According to HSE06, the (110) face of Ca2HgSn [Fm-3m, no. 225] (10.7 Å film) has a calculated electronic band gap of 0.2 eV. At the r²SCAN level, a substitutional Hg impurity at the In site in Li2AgInCl6 [R3, no. 146] (1 in 4) shows a total magnetic moment per cell of 1 Bohr magnetons and a largest local spin magnetic moment μ_spin of 0.144 Bohr magnetons.